Simulation summary

HfTiCu (No. 129), (110) surface plane, t_film = 4.3 Å by HSE06 hybrid DFT → theoretical band gap 0.0 eV
Ta6W5Al (No. 71), (001) surface plane, t_film = 20.5 Å by HSE06 hybrid DFT → theoretical band gap 0.0 eV